First-principles data

Within r2SCAN, a C-for-N substitution (site 2 of 7) in YSc5AlN7 in Cm (substituted fraction x = 1/14) is found to have a lattice constant a of 14.11 Å, a lattice parameter b of 3.195 Å, a cell parameter along the c axis of 7.875 Å, a doped-site bond distance d_avg, averaged over the 6 nearest neighbours of 2.289 Å and a relative variation of the volume per atom of 1.379 %. Within r2SCAN, Zn substituting for Cu in orthorhombic Cu2GeSe3 in Imm2 (10% Zn) is found to have a lattice constant a of 4.071 Å, a lattice parameter b of 11.72 Å, a cell parameter along the c axis of 5.489 Å, a doped-site bond distance d_avg, averaged over the 4 nearest neighbours of 2.466 Å and a relative variation of the volume per atom of 1.153 %. Within r2SCAN, a Sb-for-Pb substitution in inverse perovskite Ba3PbO (substituted fraction x = 1/7) is found to have a lattice constant a of 5.475 Å, a doped-site bond distance d_avg, averaged over the 12 nearest neighbours of 3.883 Å and a relative variation of the volume per atom of -0.581 %. A Fe-for-Pt substitution (site 1 of 2) in CoPt3Ni4 in P4/mmm (8.33% Fe doping) was studied in PBEsol, where its lattice constant a equals 2.633 Å, its cell parameter along the c axis equals 14.07 Å, its doped-site bond distance d_avg, averaged over the 12 nearest neighbours equals 2.579 Å and its relative variation of the volume per atom equals -0.889 %. Ge2Se3 in R-3m was studied in r²SCAN+rVV10, where its lattice constant a equals 3.714 Å and its cell parameter along the c axis equals 27.80 Å. Within r2SCAN, a Zn-for-Ag substitution (next to 9 Ag and 1 Sc) in ScAg5 in P4/mmm (substituted fraction x = 1/20) is found to have a lattice constant a of 3.430 Å, a cell parameter along the c axis of 9.173 Å, a doped-site bond distance d_avg, averaged over the 10 nearest neighbours of 2.844 Å and a relative variation of the volume per atom of -0.727 %. Within rVV10, 1T-platinum disulfide in P-3m1 is found to have a lattice constant a of 3.625 Å, a cell parameter along the c axis of 5.035 Å, a volumetric mass density of 7.511 g cm⁻³, a mean NN distance of 2.433 Å and an average nearest-neighbor distance around Pt (CN = 6) of 2.433 Å. Experimentally, it has a = 3.54, c = 5.02 Å (CdI2 type (C6)) and a density of 7.66 g/cm³ (298 K). Within r2SCAN, Mg3CdZn4O8 in C2 is found to have a lattice constant a of 7.795 Å, a lattice parameter b of 7.966 Å and a cell parameter along the c axis of 6.609 Å.